DFT results

## RbGeIO₆ [No. 149]
r2SCAN results
strongest infrared line wavenumber: 535 cm⁻¹
integrated molar absorption coefficient of the strongest IR band: 2226 km/mol
sum of infrared (IR) band intensities: 4453 km/mol
highest polar longitudinal optical phonon frequency: 746 cm⁻¹